Computed values

DFT-r2SCAN gives the Ga_Hg defect (site 1 of 3) in CdHg6SeTe6 (Imm2) (1/12 substitution) an a-axis length of 4.574 Å, a b-axis length of 32.46 Å, a c lattice constant of 6.495 Å, a mean dopant–neighbour distance over the 4 closest atoms of 2.681 Å and an atomic volume change ΔΩ/Ω0 of -0.241 %.
DFT-r2SCAN predicts that the Mn_Ti defect in ZrTiTa2Si8 (Pmm2) (1/4 substitution) has an a-axis length of 3.568 Å, a b-axis length of 3.595 Å, a c lattice constant of 14.11 Å, a mean dopant–neighbour distance over the 10 closest atoms of 2.628 Å and an atomic volume change ΔΩ/Ω0 of -0.256 %.